r2SCAN+rVV10 gives a (211)-oriented Ba$_{2}$Pd surface (Fm-3m) a vacuum work function of 2.35 eV.
DFT (r2SCAN) predicts that a (105)-oriented La$_{3}$Ta$_{2}$N$_{6}$ surface (I4/mmm) has a vacuum work function of 3.63 eV.
DFT (PBE) gives the (001) surface of SrY4In5 (P4/mmm) (another cut) a vacuum work function of 2.34 eV.
r2SCAN+rVV10 predicts that a (111)-oriented L12 TiPd$_{3}$ surface has a vacuum work function of 5.06 eV.